First-principles data

Task: estimate the RPBE on rescaled r2SCAN geometries result for the interstitial-interstitial H–O complex in cubic Cu (copper) (Fm-3m) (108-site supercell) (remark: not checked against measurements; only an order of magnitude, with no vibrational entropy).
Answer: base-10 logarithm of the mass-action constant for pair formation at 100 °C (dilute solution, concentrations per host atom) 1.9 and base-10 logarithm of the mass-action constant for pair formation at 400 °C (dilute solution, concentrations per host atom) 1.8

Task: estimate the DFT (r2SCAN) result for the interstitial-interstitial B–O complex in cubic Al (aluminium) (Fm-3m) (108-site supercell) (remark: not checked against measurements; only an order of magnitude, with no vibrational entropy).
Answer: base-10 logarithm of the mass-action constant for pair formation at 100 °C (dilute solution, concentrations per host atom) 3.8 and base-10 logarithm of the mass-action constant for pair formation at 400 °C (dilute solution, concentrations per host atom) 2.6